Simulation summary

1. Si: the Si(001) surface with 1 Al and 3 N added, structure 9f3c71: PBEsol E − E_start -4.65 eV